Simulation summary

When A15 AuNb$_{3}$ ((111) biaxial strain, ε = +3%) is calculated with HISS, the calculated band-gap energy is 0.00 eV. In the lab, unstrained AuNb3 (A15, Pm-3n) shows a band gap of 0 eV (a metal, no gap).
When Zn$_{2}$MgSrGe$_{2}$ (space group P$\bar{3}$m1) ((0001) biaxial strain, ε = -0.8%) is calculated with r²SCAN+rVV10, the average volume per atom is 20.3 A^3/atom.
We ran PBEsol on Rh$_{3}$V$_{2}$ (space group Immm) and found that its formation enthalpy is -0.35 eV atom⁻¹.
When ZnMg$_{3}$O$_{4}$ (space group Cmmm) (under an applied pressure of 4 GPa) is calculated with HSE06, the calculated minimum vertical band gap is 5.527 eV.
When BaZnSi3 (space group I4mm) is calculated with r2SCAN, the bulk resistivity at room temperature is 20.8 μΩ·cm.
We ran PET-MAD-S 1.6 (machine-learned potential) on In$_{2}$CuAuO$_{4}$ (space group P$\bar{6}$m2) and found that its Voigt–Reuss–Hill shear modulus is 33.19 GPa, its aggregate Young's modulus Y (VRH) is 91.92 GPa, its second-order elastic constant C$_{11}$ is 175.1 GPa, its second-order elastic constant C$_{12}$ is 78.14 GPa, its second-order elastic constant C$_{13}$ is 108.8 GPa and its second-order elastic constant C$_{33}$ is 326.3 GPa.
We ran PBEsol on RuTaLiGe (space group F$\bar{4}$3m) and found that its average volume per atom is 13.9 A^3/atom.
We ran PET-OMAD-S (machine-learned potential) on RuYSi (space group P$\bar{6}$m2) and found that its average volume per atom is 18.8 A^3/atom.
When SnMnF$_{6}$ (space group Fm$\bar{3}$m) is calculated with r2SCAN (remark: not the ground state), the net magnetic moment μ is 0.62 μ_B/atom.
We ran PET-OMAD-S (machine-learned potential) on TiAuAgCs$_{2}$S$_{4}$ (space group C222) and found that its average volume per atom is 26.4 A^3/atom.
We ran PBEsol on V$_{3}$Ti$_{3}$C$_{2}$N$_{4}$ (space group P3m1) and found that its formation enthalpy is -1.29 eV atom⁻¹.
We ran r2SCAN on Sr$_{2}$SiO$_{4}$ (space group Fddd) and found that its effective mass of electrons is 0.43 m_e.
We ran HSE06 on GaIr$_{2}$Sc (space group Fm$\bar{3}$m) ((110) in-plane biaxial strain of +2%, no out-of-plane cell relaxation) and found that its calculated band-gap energy is 0.00 eV.
When Cr$_{3}$Ta$_{4}$ (space group P6/mmm) (uniaxial strain ∥ [0001]: +3.6%, transverse dimensions constant) is calculated with HISS+SOC, the DOS within ~0.2 eV of E$_{F}$ is 0.564 states/eV per atom, the strain-induced change in total energy is 23.21 meV per atom and the uniaxial tensile stress (negative in compression) is 13.27 GPa.
When Al$_{2}$Ti (space group Cmcm) (constrained to the MoAl$_{2}$ lattice) is calculated with HSE06, the calculated band-gap energy is 0.00 eV.
When NiAuBi3 (space group P21/m) (+6.75% shear strain between [010] and [001]) is calculated with rev-vdW-DF2, the DOS within ~0.2 eV of E$_{F}$ is 0.450 states/eV per atom, the strain-induced change in total energy is 3.645 meV per atom and the shear stress is 0.757 GPa.